Compound  Symmetry  Case  Functional  Density of states within about 0.4 eV of the Fermi energy [states/eV per atom]  Spin polarization near EF [%]  Largest atomic spin magnetic moment [μ_B]
Ca3NbFe2S9  P-3m1  on the lattice of Sr3NbFe2S9  r²SCAN  0.381  -26.35  3.292